F in place of one N atom 2.4 Å below the N-terminated ε-TaN(10-11) surface by rev-vdW-DF2 (remark: magnetic, but relaxed without spin; metastable, as the impurity lies over 1 eV lower away from the site) => F z-coordinate relative to the top atoms of the clean slab (positive towards vacuum) -2.43 Å, F displacement from the ideal lattice site 0.09 Å, distance between F and the closest Ta atom 2.11 Å, partial charge on F from Bader analysis -0.84 e, maximum host-atom displacement 0.28 Å
TiAl₃ intermetallic (I4/mmm), B interstitial (Bᵢ), under 1 bar each of B2H6 and H2, if no compound forms by r2SCAN meta-GGA (remark: not checked against measurements) => base-10 logarithm of the solid solubility of boron at 100 °C in atoms per matrix atom -6.5
Si(100)-(2×1):H, one H per surface dimer atom, reaction Si-H* + SiMe3Cl → Si-Cl* + SiHMe3 (ligand's swap with surface hydrogen), 1.18 nm² cell by ωB97M-V//r2SCAN+rVV10 (remark: not checked against measurements; the saddle covers only part of the step) => ΔE‡ (from the adsorbed state) 1.63 eV, E_TS relative to separated reactants 1.24 eV, barrier for the back reaction of the adsorbed products 1.37 eV, overall reaction barrier, maximum energy rise from any state to a subsequent state, including product desorption 1.63 eV
La/F co-substituted tetragonal Hf₀.₅Zr₀.₅O₂ of space group P42/nmc, with La on 6.25% of cation sites and F on 3.12% of anion sites, stress-free, one quasi-random Hf15Zr15La2O62F2 cell by r2SCAN meta-GGA (remark: not checked against measurements; the tetragonal cell is distorted, and is tetragonal only on average) => ⟨ε_∞⟩ 4.77
O vacancy with 2 added H atoms near the amorphous Al₂O₃/amorphous InGa₃Zn₂O₈ interface, 0.3 Å into the amorphous InGa3Zn2O8 from interface 1 by HISS (remark: one site in one model; one charge is only metastable; the same calculation in HSE06 missed its lab check) => (+2/+1) charge transition level above the a-InGa₃Zn₂O₈ VBM 6.04 eV
non-crystalline In–Ga–Zn oxide with [In]:[Ga]:[Zn] = 1:2:1, Zn atom (bonded to 5 O; 3.59 Å from the defect) at an O vacancy holding two H (charge 0; as two H on metals; the missing O was bonded to 1 In, 2 Ga and 1 Zn; nearest metals Zn at 1.9 Å, Ga at 2.0 Å, In at 2.2 Å, Ga at 3.0 Å and Ga at 3.2 Å) by r2SCAN meta-GGA (remark: such values missed their lab check; a learned potential made the glass; includes a lasting rearrangement of the glass) => zinc-67 quadrupolar coupling C_Q -22.9 MHz, quadrupole asymmetry parameter η 0.66
product-complex minimum on the gas-phase potential energy surface for the protolysis IrCl₃ + HI → IrCl₂I + HCl, triplet by r2SCAN-D4//ωB97X-D3(BJ) (remark: not checked against measurements; strong spin-orbit coupling is left out) => relative enthalpy at 298 K (vs. separated reactants) -95.4 kJ mol⁻¹
clean α-MoO₃(010) surface with an adsorbed Ir_2 cluster, lowest form found, unreacted with the surface by HSE06+D3(BJ)//r2SCAN+rVV10 (remark: the same calculation in r2SCAN+rVV10 missed its lab check; the program warned about an electronic state) => binding energy per atom relative to isolated adatoms (positive = bound) 0.09 eV, single-atom removal energy, referenced to an isolated adatom on the surface 0.18 eV, E_bind per atom, free-atom reference (positive = stable) 3.97 eV
In-Zn-O in the amorphous phase (In:Zn at. ratio 1:3), O atom (of a hydroxyl; neighbours Zn at 2.08 Å (which has 4 O), Zn at 2.09 Å (4 O), In at 2.32 Å (5 O); H at 0.974 Å; 0.97 Å from the defect) at an O vacancy holding two H (charge +2; as one H on metal and a hydroxyl; the missing O was bonded to 3 In and 1 Zn; nearest metals Zn at 2.1 Å, In at 2.1 Å, In at 2.2 Å, In at 2.7 Å and Zn at 2.8 Å) by r2SCAN meta-GGA (remark: such values missed their lab check; a learned potential made the glass) => ¹⁷O QCC (C_Q) -5.79 MHz, quadrupole asymmetry parameter η 0.37
CH₃N(CH₂)NH₂* → CH₃N(CH)NH₂* + H* on Rh(111) by rev-vdW-DF2 (remark: not checked against measurements) => energy change of the surface reaction, each species adsorbed on its own -0.06 eV
oxygen vacancy (V_O) in the vicinity of the GeO₂/Ge(001) interface, 2.1 Å into the amorphous GeO2 from interface 1, total charge 0, reaction: Ge-Ge + H2 → Ge-H + H-Ge by RPBE (remark: one path at one site in one model; may include a change elsewhere in the stack; not checked against measurements) => initial-state energy relative to the isolated neutral site and gas-phase H₂ 0.52 eV, apparent reaction barrier measured from the isolated neutral site and gaseous H₂ 2.96 eV, E_FS relative to neutral site + H₂(g) 1.04 eV
Cu₂O(100) slab with 5.6 bridge-bonded OH per nm² (native Cu oxide model), dicarbonyl(cyclopentadienyl)cobalt adsorbed, 1.43 nm² cell by r2SCAN+rVV10 => d_min(O_molecule–H_surface) 2.29 Å, Bader charge of the adsorbate 0.02 e